First-principles data

Q: What does r2SCAN+rVV10 give for Sn<sub>3</sub>Lu<sub>5</sub> (P6<sub>3</sub>/mcm)?
A: The atomic volume is 25.8 Å3/atom.

Q: What does DFT (r2SCAN) give for double perovskite barium nickel tungstate?
A: The compressional wave velocity v<sub>p</sub> is 5.64 km/s, the transverse speed of sound is 3.14 km/s and the Debye temperature is 439 K.